DFT results

[PBE0-D3(BJ)/SMD//B3LYP-D4] rupture of the Si–N linkage of Si(NHSiH3)(OH)2–NHSiH3 (a molecular model of silicon nitride) by HF and H3O⁺ acting together in water, 3 extra explicit H2O, [preassociated etchant] = 1 M, associative mechanism (remark: this method missed its lab check): Gibbs energy of the reactant complex relative to the separated reactants (25 °C) = 2.0 kJ/mol, Gibbs energy of the first transition state relative to the separated reactants (Si-F forms, 25 °C) = 32.5 kJ/mol, Gibbs energy of the first intermediate relative to the separated reactants (adduct, 25 °C) = -14.7 kJ/mol, Gibbs energy of the second transition state relative to the separated reactants (H transfer, 25 °C) = -0.5 kJ/mol, Gibbs energy of the second intermediate relative to the separated reactants (adduct, 25 °C) = -37.2 kJ/mol, Gibbs energy of the product complex relative to the separated reactants (25 °C) = -65.8 kJ/mol
[ωB97M-V/C-PCM//B3LYP-D4] the aqueous cleavage of the Si-F bond of Si(OH)F2-F by acid hydrolysis with H3O⁺, 3 further explicit waters, etchant at 1 mol/L, associative path (remark: this method missed its lab check; probably too high, as the hydronium must stay beside the bond): Gibbs energy of the reactant complex relative to the separated reactants (25 °C) = 38.5 kJ/mol, Gibbs energy of the first transition state relative to the separated reactants (Si-O forms, 25 °C) = 62.2 kJ/mol, Gibbs energy of the first intermediate relative to the separated reactants (adduct, 25 °C) = 63.9 kJ/mol, Gibbs energy of the second transition state relative to the separated reactants (H transfer, 25 °C) = 85.9 kJ/mol, Gibbs energy of the second intermediate relative to the separated reactants (adduct, 25 °C) = 63.3 kJ/mol, Gibbs energy of the third transition state relative to the separated reactants (Si-F breaks and H transfer, 25 °C) = 95.2 kJ/mol
[r2SCAN-D4/SMD//B3LYP-D4] aqueous-phase scission of the niobium–oxygen bond in NbO(OH)2-ONbO(OH)2 (a molecular model for Nb2O5) by HCl, route starting with metal binding of the new group, in 1 M pre-associated etchant with 3 extra explicit solvent waters (remark: this method missed its lab check; includes the metal's uptake of water; the metal may hold too few waters; forms with a further bridge, which can be much lower, were left out): Gibbs energy of the reactant complex relative to the separated reactants (25 °C) = -37.6 kJ/mol, Gibbs energy of the first transition state relative to the separated reactants (Nb-Cl forms, 25 °C) = -9.7 kJ/mol, Gibbs energy of the first intermediate relative to the separated reactants (with the bond whole and a new group other than water on the metal, 25 °C) = -43.8 kJ/mol, Gibbs energy of the second transition state relative to the separated reactants (2 H transfers, 25 °C) = 0.9 kJ/mol, Gibbs energy of the second intermediate relative to the separated reactants (with the bond whole and a new group other than water on the metal, 25 °C) = -16.7 kJ/mol, Gibbs energy of the third transition state relative to the separated reactants (Nb-O breaks, 25 °C) = 7.7 kJ/mol
[r2SCAN-D4/SMD//B3LYP-D4] the aqueous cleavage of the Ge-O bond of Ge(OGeH3)(OH)2-OGeH3 (a cluster model of GeO2) by water, 3 further explicit waters, in pure water, associative path (remark: this method missed its lab check): Gibbs energy of the reactant complex relative to the separated reactants (25 °C) = 7.6 kJ/mol, Gibbs energy of the first intermediate relative to the separated reactants (adduct, 25 °C) = 26.0 kJ/mol, Gibbs energy of the second intermediate relative to the separated reactants (adduct, 25 °C) = 47.1 kJ/mol, Gibbs energy of the third intermediate relative to the separated reactants (adduct, 25 °C) = 28.1 kJ/mol, Gibbs energy of the fourth transition state relative to the separated reactants (Ge-O breaks, 25 °C) = 33.4 kJ/mol, Gibbs energy of the product complex relative to the separated reactants (25 °C) = 11.6 kJ/mol
[r2SCAN-D4/SMD//B3LYP-D4] reaction Sn(CH3)(OH)2-OSn(OH)2CH3 + HCl (aqueous Sn–O cleavage, tin-oxo resist cluster model), route starting with metal binding of the new group, in 1 M pre-associated etchant with 3 extra explicit solvent waters (remark: this method missed its lab check; includes the metal's uptake of water; the metal may hold too few waters; forms with a further bridge, which can be much lower, were left out): Gibbs energy of the reactant complex relative to the separated reactants (25 °C) = -34.0 kJ/mol, Gibbs energy of the first transition state relative to the separated reactants (Sn-Cl forms and H transfer, 25 °C) = -7.9 kJ/mol, Gibbs energy of the intermediate relative to the separated reactants (with the bond whole and a new group other than water on the metal, 25 °C) = -68.9 kJ/mol, Gibbs energy of the product complex relative to the separated reactants (25 °C) = -52.8 kJ/mol
[ωB97M-V/SMD//B3LYP-D4] aqueous Si-Ge scission with F⁻ as the etching species (Si(GeH3)F2-GeH3 cluster for SiGe), 3 added explicit waters, c(etchant) = 1 mol/L, along the associative path (remark: this method missed its lab check): Gibbs energy of the reactant complex relative to the separated reactants (25 °C) = 30.6 kJ/mol, Gibbs energy of the first intermediate relative to the separated reactants (adduct, 25 °C) = -7.4 kJ/mol, Gibbs energy of the second transition state relative to the separated reactants (Si-Ge breaks, 25 °C) = 32.6 kJ/mol, Gibbs energy of the second intermediate relative to the separated reactants (with the bond broken and a new group on the center, 25 °C) = 23.8 kJ/mol, Gibbs energy of the third intermediate relative to the separated reactants (with the bond broken and a new group on the center, 25 °C) = 16.3 kJ/mol, Gibbs energy of the fourth transition state relative to the separated reactants (2 H transfers, 25 °C) = 17.5 kJ/mol
[ωB97M-V/C-PCM//B3LYP-D4] aqueous cleavage of the Si-O bond of Si(CH3)2(OSi(CH3)3)-OSi(CH3)3 by acid hydrolysis with H3O⁺, adduct-free direct pathway, 1 M etchant, 3 added explicit waters (remark: this method missed its lab check; probably too high, as the hydronium must stay beside the bond): Gibbs energy of the reactant complex relative to the separated reactants (25 °C) = 40.6 kJ/mol, Gibbs energy of the product complex relative to the separated reactants (25 °C) = 42.6 kJ/mol
[DLPNO-CCSD(T)/CBS//B3LYP-D4 plus ωB97M-V/SMD solvation] aqueous-phase ring-opening Si–O cleavage by HF at the SiF2-O linkage of SiF2O(SiH2O) (a cluster model of strained SiO2), 3 added explicit waters, c(etchant) = 1 mol/L, along the associative path (remark: this method missed its lab check): Gibbs energy of the reactant complex relative to the separated reactants (25 °C) = 34.3 kJ/mol, Gibbs energy of the first intermediate relative to the separated reactants (adduct, 25 °C) = -16.1 kJ/mol, Gibbs energy of the second transition state relative to the separated reactants (Si-F forms and 2 H transfers, 25 °C) = 20.6 kJ/mol, Gibbs energy of the second intermediate relative to the separated reactants (adduct, 25 °C) = -44.3 kJ/mol, Gibbs energy of the third intermediate relative to the separated reactants (adduct, 25 °C) = -52.1 kJ/mol, Gibbs energy of the third transition state relative to the separated reactants (Si-O breaks, 25 °C) = -42.6 kJ/mol
[r2SCAN-D4/SMD//B3LYP-D4] the aqueous cleavage of the Si-Si bond of SiF-Si at a corner of a ten-atom cage cut from silicon and capped with H, as on a (111) face (a cluster model of silicon) by water, 3 further explicit waters, in pure water, associative path (remark: this method missed its lab check): Gibbs energy of the reactant complex relative to the separated reactants (25 °C) = 22.4 kJ/mol, Gibbs energy of the first transition state relative to the separated reactants (Si-O forms, 25 °C) = 75.9 kJ/mol, Gibbs energy of the intermediate relative to the separated reactants (adduct, 25 °C) = 64.7 kJ/mol, Gibbs energy of the second transition state relative to the separated reactants (Si-Si breaks and 2 H transfers, 25 °C) = 101.9 kJ/mol, Gibbs energy of the product complex relative to the separated reactants (25 °C) = -50.8 kJ/mol
[r2SCAN-D4/SMD//B3LYP-D4] wet-chemical oxidation of the Ge–Ge bond in the germanium model GeHF2-GeH3 with aqueous H2O2 as the oxidant, 3 additional explicit water molecules, 1 M etchant, stepwise oxidation (remark: this method missed its lab check): Gibbs energy of the reactant complex relative to the separated reactants (25 °C) = 19.8 kJ/mol, Gibbs energy of the first transition state relative to the separated reactants (Ge-O forms and 2 H transfers, 25 °C) = 40.4 kJ/mol, Gibbs energy of the intermediate relative to the separated reactants (adduct, 25 °C) = 32.8 kJ/mol, Gibbs energy of the second transition state relative to the separated reactants (Ge-O forms, Ge-Ge breaks, O-O breaks and H transfer, 25 °C) = 68.7 kJ/mol, Gibbs energy of the product complex relative to the separated reactants (25 °C) = -358.3 kJ/mol
[ωB97M-V/C-PCM//B3LYP-D4] the aqueous cleavage of the Si-O bond of SiH(OH)2-OSiH3 (a cluster model of hydrogen silsesquioxane) by HF with H3O⁺, 3 further explicit waters, etchant at 1 mol/L, its parts already together, associative path (remark: this method missed its lab check): Gibbs energy of the reactant complex relative to the separated reactants (25 °C) = 33.4 kJ/mol, Gibbs energy of the first transition state relative to the separated reactants (Si-F forms and H transfer, 25 °C) = 66.8 kJ/mol, Gibbs energy of the first intermediate relative to the separated reactants (adduct, 25 °C) = 51.2 kJ/mol, Gibbs energy of the second transition state relative to the separated reactants (H transfer, 25 °C) = 54.2 kJ/mol, Gibbs energy of the second intermediate relative to the separated reactants (adduct, 25 °C) = 34.7 kJ/mol, Gibbs energy of the product complex relative to the separated reactants (25 °C) = 11.3 kJ/mol
[ωB97M-V/SMD//B3LYP-D4] Si–O bond cleavage in SiH(OH)2–OSiH3 (HSQ cluster model) by H3PO4 in aqueous solution, 3 added explicit waters, c(etchant) = 1 mol/L, along the associative path (remark: this method missed its lab check): Gibbs energy of the reactant complex relative to the separated reactants (25 °C) = 19.5 kJ/mol, Gibbs energy of the first transition state relative to the separated reactants (Si-O forms, 25 °C) = 53.9 kJ/mol, Gibbs energy of the first intermediate relative to the separated reactants (adduct, 25 °C) = 48.5 kJ/mol, Gibbs energy of the second transition state relative to the separated reactants (H transfer, 25 °C) = 71.2 kJ/mol, Gibbs energy of the second intermediate relative to the separated reactants (adduct, 25 °C) = 68.6 kJ/mol, Gibbs energy of the third transition state relative to the separated reactants (Si-O breaks, 25 °C) = 68.9 kJ/mol
[LC-ωPBE-D3(BJ)/SMD//B3LYP-D4] the aqueous cleavage of the Si-O bond of Si(OSiH3)(OH)2-OH (a cluster model of SiO2) by F⁻, 3 further explicit waters, etchant at 1 mol/L, associative path (remark: this method missed its lab check): Gibbs energy of the reactant complex relative to the separated reactants (25 °C) = 12.9 kJ/mol, Gibbs energy of the first transition state relative to the separated reactants (Si-F forms, 25 °C) = 55.4 kJ/mol, Gibbs energy of the intermediate relative to the separated reactants (adduct, 25 °C) = 33.2 kJ/mol, Gibbs energy of the second transition state relative to the separated reactants (Si-O breaks and 2 H transfers, 25 °C) = 87.4 kJ/mol, Gibbs energy of the product complex relative to the separated reactants (25 °C) = 32.9 kJ/mol
[ωB97M-V/SMD//B3LYP-D4] aqueous-phase scission of the silicon–germanium bond in SiH(GeH3)F-GeH3 (a molecular model for SiGe) by HF, 3 added explicit waters, c(etchant) = 1 mol/L, along the associative path (remark: this method missed its lab check): Gibbs energy of the reactant complex relative to the separated reactants (25 °C) = 27.2 kJ/mol, Gibbs energy of the first transition state relative to the separated reactants (Si-F forms and H transfer, 25 °C) = 28.0 kJ/mol, Gibbs energy of the first intermediate relative to the separated reactants (adduct, 25 °C) = 23.4 kJ/mol, Gibbs energy of the second transition state relative to the separated reactants (Si-Ge breaks, 25 °C) = 72.8 kJ/mol, Gibbs energy of the second intermediate relative to the separated reactants (with the bond broken and a new group on the center, 25 °C) = 55.5 kJ/mol, Gibbs energy of the third transition state relative to the separated reactants (H transfer, 25 °C) = 78.6 kJ/mol
[LC-ωPBE-D3(BJ)/SMD//B3LYP-D4] aqueous-phase Si–Cl cleavage through NH3 attack on a Si(SiH3)3–Cl cluster representing silicon after halogen etching, 3 added explicit waters, c(etchant) = 1 mol/L, along the associative path (remark: this method missed its lab check): Gibbs energy of the reactant complex relative to the separated reactants (25 °C) = 25.4 kJ/mol, Gibbs energy of the first transition state relative to the separated reactants (Si-N forms, 25 °C) = 40.2 kJ/mol, Gibbs energy of the intermediate relative to the separated reactants (adduct, 25 °C) = 4.6 kJ/mol
[ωB97M-V/SMD//B3LYP-D4] aqueous-phase scission of the tin–oxygen bond in Sn(OH)3-OSn(OH)3 (a molecular model for SnO2) by H2SO4, route starting with metal binding of the new group, in 1 M pre-associated etchant with 3 extra explicit solvent waters (remark: this method missed its lab check; includes the metal's uptake of water; the metal may hold too few waters; forms with a further bridge, which can be much lower, were left out): Gibbs energy of the reactant complex relative to the separated reactants (25 °C) = -102.5 kJ/mol, Gibbs energy of the first transition state relative to the separated reactants (Sn-O forms, 25 °C) = -84.0 kJ/mol, Gibbs energy of the first intermediate relative to the separated reactants (with the bond whole and a new group other than water on the metal, 25 °C) = -142.0 kJ/mol, Gibbs energy of the second intermediate relative to the separated reactants (with the bond whole and a new group other than water on the metal, 25 °C) = -91.0 kJ/mol, Gibbs energy of the third transition state relative to the separated reactants (Sn-O breaks, 25 °C) = -88.1 kJ/mol, Gibbs energy of the product complex relative to the separated reactants (25 °C) = -93.4 kJ/mol
[ωB97M-V/C-PCM//B3LYP-D4] aqueous cleavage of the Ge-F bond of [GeF5-F]²⁻ by OH⁻, 3 additional explicit water molecules, 1 M etchant, dissociative pathway (remark: this method missed its lab check; continuum solvation is poor at so high a charge): Gibbs energy of the reactant complex relative to the separated reactants (25 °C) = 36.7 kJ/mol, Gibbs energy of the intermediate relative to the separated reactants (with the bond broken and nothing in its place, 25 °C) = 153.1 kJ/mol, Gibbs energy of the product complex relative to the separated reactants (25 °C) = 4.8 kJ/mol
[PBE0-D3(BJ)/SMD//B3LYP-D4] Br2-induced oxidation in water of the Ga–P linkage in a GaCl2(H2O)–PH2 cluster representing GaP, 3 additional explicit water molecules, 1 M etchant, stepwise oxidation (remark: this method missed its lab check; includes the metal's uptake of water; the metal may hold too few waters): Gibbs energy of the reactant complex relative to the separated reactants (25 °C) = -9.8 kJ/mol, Gibbs energy of the first transition state relative to the separated reactants (P-Br forms and Br-Br breaks, 25 °C) = 11.9 kJ/mol, Gibbs energy of the intermediate relative to the separated reactants (with the bond whole and no new group other than water on the metal after the oxidant has split, 25 °C) = -148.3 kJ/mol, Gibbs energy of the product complex relative to the separated reactants (25 °C) = -239.7 kJ/mol
[ωB97M-V/C-PCM//B3LYP-D4] the aqueous cleavage of the Si-Ge bond of Si(GeH3)(OH)2-GeH3 (a cluster model of SiGe) by H2F3⁻, 3 further explicit waters, etchant at 1 mol/L, associative path (remark: this method missed its lab check): Gibbs energy of the reactant complex relative to the separated reactants (25 °C) = 16.5 kJ/mol, Gibbs energy of the first transition state relative to the separated reactants (Si-F forms and H transfer, 25 °C) = 47.8 kJ/mol, Gibbs energy of the first intermediate relative to the separated reactants (adduct, 25 °C) = 26.7 kJ/mol, Gibbs energy of the second transition state relative to the separated reactants (2 H transfers, 25 °C) = 37.3 kJ/mol, Gibbs energy of the second intermediate relative to the separated reactants (adduct, 25 °C) = 33.6 kJ/mol, Gibbs energy of the third transition state relative to the separated reactants (Si-Ge breaks, 25 °C) = 34.1 kJ/mol
[LC-ωPBE-D3(BJ)/SMD//B3LYP-D4] borosilicate glass B-O scission by HCl (aqueous, cluster model B(OH)2-OSi(OH)3), 3 extra explicit H2O, [preassociated etchant] = 1 M, associative mechanism (remark: this method missed its lab check): Gibbs energy of the reactant complex relative to the separated reactants (25 °C) = 8.4 kJ/mol, Gibbs energy of the first transition state relative to the separated reactants (B-Cl forms, 25 °C) = 80.1 kJ/mol, Gibbs energy of the first intermediate relative to the separated reactants (adduct, 25 °C) = 60.9 kJ/mol, Gibbs energy of the second intermediate relative to the separated reactants (adduct, 25 °C) = 78.7 kJ/mol, Gibbs energy of the third transition state relative to the separated reactants (B-O breaks, 25 °C) = 93.2 kJ/mol, Gibbs energy of the product complex relative to the separated reactants (25 °C) = 67.2 kJ/mol
[LC-ωPBE-D3(BJ)/SMD//B3LYP-D4] aqueous Si–N bond cleavage in Si(NH2)2F-NHSiH3 (Si3N4 cluster model) by H2O with the assistance of HF, 3 added explicit waters, c(etchant) = 1 mol/L, along the associative path (remark: this method missed its lab check): Gibbs energy of the reactant complex relative to the separated reactants (25 °C) = 14.6 kJ/mol, Gibbs energy of the first transition state relative to the separated reactants (Si-O forms, 25 °C) = 29.1 kJ/mol, Gibbs energy of the first intermediate relative to the separated reactants (adduct, 25 °C) = -4.7 kJ/mol, Gibbs energy of the second transition state relative to the separated reactants (3 H transfers, 25 °C) = 17.6 kJ/mol, Gibbs energy of the second intermediate relative to the separated reactants (adduct, 25 °C) = -21.4 kJ/mol, Gibbs energy of the third transition state relative to the separated reactants (2 H transfers, 25 °C) = -13.4 kJ/mol
[LC-ωPBE-D3(BJ)/SMD//B3LYP-D4] the aqueous cleavage of the B-O bond of [B(OH)2(OOH)-OH]⁻ by H2O2 (keeping its O-O bond), 3 further explicit waters, etchant at 1 mol/L, dissociative path (remark: this method missed its lab check): Gibbs energy of the reactant complex relative to the separated reactants (25 °C) = 14.3 kJ/mol, Gibbs energy of the first transition state relative to the separated reactants (B-O breaks and H transfer, 25 °C) = 73.6 kJ/mol, Gibbs energy of the intermediate relative to the separated reactants (with the bond broken and nothing in its place, 25 °C) = 35.9 kJ/mol, Gibbs energy of the second transition state relative to the separated reactants (B-O forms, 25 °C) = 63.8 kJ/mol, Gibbs energy of the product complex relative to the separated reactants (25 °C) = 10.6 kJ/mol
[PBE0-D3(BJ)/SMD//B3LYP-D4] the aqueous oxidation of the Ge-Si bond of GeH2-Si on an edge of a ten-atom cage cut from silicon and capped with H, as on a (100) face, with Si elsewhere (a cluster model of SiGe) by HO2⁻, 3 further explicit waters, etchant at 1 mol/L, multistep oxidation (remark: this method missed its lab check): Gibbs energy of the reactant complex relative to the separated reactants (25 °C) = 30.7 kJ/mol, Gibbs energy of the first transition state relative to the separated reactants (Si-O forms, 25 °C) = 39.2 kJ/mol, Gibbs energy of the intermediate relative to the separated reactants (with the bond whole, 25 °C) = 16.3 kJ/mol, Gibbs energy of the second transition state relative to the separated reactants (Ge-O forms, Ge-Si breaks and O-O breaks, 25 °C) = 51.9 kJ/mol, Gibbs energy of the product complex relative to the separated reactants (25 °C) = -367.5 kJ/mol
[LC-ωPBE-D3(BJ)/SMD//B3LYP-D4] acid hydrolysis of the Si–N bond in the silicon nitride cluster model Si(NH2)3-N(SiH3)2 by H3O⁺ in aqueous solution, 3 added explicit waters, c(etchant) = 1 mol/L, along the associative path (remark: this method missed its lab check): Gibbs energy of the reactant complex relative to the separated reactants (25 °C) = -21.3 kJ/mol, Gibbs energy of the first transition state relative to the separated reactants (Si-O forms, 25 °C) = -3.6 kJ/mol, Gibbs energy of the first intermediate relative to the separated reactants (adduct, 25 °C) = -24.1 kJ/mol, Gibbs energy of the second transition state relative to the separated reactants (3 H transfers, 25 °C) = -0.2 kJ/mol, Gibbs energy of the second intermediate relative to the separated reactants (adduct, 25 °C) = -79.5 kJ/mol, Gibbs energy of the third transition state relative to the separated reactants (Si-O forms and 2 H transfers, 25 °C) = -16.5 kJ/mol